{"compound": "BaAgIn2", "space_group": "R3m", "method": "r²SCAN+SOC", "V/N [Å^3/atom]": 31.1}
{"compound": "bismuth antimonide BiSb7", "space_group": "R3m", "method": "r2SCAN", "V/N [Å^3/atom]": 32.5}
{"compound": "hexagonal molybdenum monophosphide", "system": "[1-100] axis strained uniaxially by +1.6%", "method": "r²SCAN+SOC", "DOS near E_F (about ±0.2 eV) [states/eV per atom]": 0.393, "⟨v_F⟩ [10⁵ m/s]": 6.125, "energy relative to the unstrained structure [meV per atom]": 3.309, "longitudinal stress in uniaxial tension (+) or compression (−) [GPa]": 4.668}
{"compound": "Al5As2Sb3", "space_group": "R3m", "method": "r2SCAN", "V/N [Å^3/atom]": 26.8}
{"compound": "B33 HfNi", "method": "PET-OMAD-S (machine-learned potential)", "B_0 [GPa]": 146}
{"compound": "rubidium radium fluoride RbRaF6", "space_group": "Pm-3", "system": "[001] axis strained uniaxially by -2%", "method": "r2SCAN", "density ρ [g/cc]": 5.075, "mean nearest-neighbour distance [angstrom]": 2.261, "d_min(Ra–first shell) [angstrom]": 2.764, "maximum first-shell bond length around radium [angstrom]": 2.802, "mean lateral strain ε_lat [%]": 0.686}
{"compound": "Ag2Ga2SSe3", "space_group": "C2", "method": "PET-OMat-S (machine-learned potential)", "V/N [Å^3/atom]": 24.8}
{"compound": "MoSi4C5", "space_group": "P3m1", "method": "PBEsol", "V/N [Å^3/atom]": 10.8}
{"compound": "strontium silver oxide SrAgO2", "space_group": "P4/mmm", "method": "HISS", "V/N [Å^3/atom]": 14.6}
{"compound": "polar orthorhombic zirconium(IV) oxide", "system": "(010) biaxial strain, ε = -1%", "method": "rigid-ion Morse (force field)", "energy relative to the unstrained structure [meV per atom]": 3.915, "mean biaxial stress (tension positive) [GPa]": -5.577}
{"compound": "hafnium ruthenium nickel silicide HfRuNiSi2", "space_group": "I-4m2", "method": "LDA (VWN)", "DOS near E_F (about ±0.2 eV) [states/eV per atom]": 0.474}
{"compound": "calcium tin sulfide CaSn2S3", "space_group": "P-3m1", "system": "lattice parameters set to CaSn2Se3 values", "method": "PBEsol", "remark": "without LO-TO splitting", "maximum zone-center phonon frequency (no LO-TO splitting) [cm-1]": 225}